Calculated properties

MgNbMoO6 (space group P4_2nm) was studied in r2SCAN+U, where its calculated minimum vertical gap between the valence and conduction bands equals 1.62 eV.

Within HSE06, KNaMn2F6 (space group Cm) is found to have a calculated minimum vertical gap between the valence and conduction bands of 5.12 eV.

Within HSE06, Cs7Ca4(N3)15 (space group P-1) is found to have a calculated minimum vertical gap between the valence and conduction bands of 5.33 eV and a calculated E_gap with SO coupling of 5.29 eV.

Cs3Dy3PaS8 (space group R-3m) was studied in HSE06 (remark: 4f levels left out), where its calculated minimum vertical gap between the valence and conduction bands equals 1.71 eV.

Rb2K3PuO6 (space group C2/m) was studied in HSE06, where its calculated minimum vertical gap between the valence and conduction bands equals 3.53 eV.

Within HSE06, AcSeI (space group P4/nmm) is found to have a calculated minimum vertical gap between the valence and conduction bands of 3.46 eV, a calculated E_gap with SO coupling of 3.35 eV and a calculated smallest direct gap including spin–orbit coupling (SOC) of 3.42 eV.

Within r²SCAN, CuBe2GaS4 (space group I-42m) is found to have a calculated minimum vertical gap between the valence and conduction bands of 2.80 eV.

BaRh2Si9 (space group C2/c) was studied in HSE06, where its calculated minimum vertical gap between the valence and conduction bands equals 0.54 eV, its calculated E_gap with SO coupling equals 0.34 eV and its calculated smallest direct gap including spin–orbit coupling (SOC) equals 0.53 eV.

Ca2Hf7O16 (space group R-3) was studied in GW (G0W0 from r2SCAN), where its calculated minimum vertical gap between the valence and conduction bands equals 6.56 eV, its QP renormalization factor Z_VBM equals 0.78, its Z(CBM) equals 0.84, its calculated E_gap with SO coupling equals 6.52 eV and its calculated smallest direct gap including spin–orbit coupling (SOC) equals 6.56 eV.

Within HSE06, BaMgO2 (space group Cmcm) is found to have a calculated minimum vertical gap between the valence and conduction bands of 4.82 eV and a calculated E_gap with SO coupling of 4.67 eV.

Rb3Ce3ZrS8 (space group R-3m) was studied in r2SCAN+rVV10, where its calculated minimum vertical gap between the valence and conduction bands equals 0.45 eV.

Within HSE06, KTP-type potassium vanadyl phosphate is found to have a calculated minimum vertical gap between the valence and conduction bands of 2.86 eV.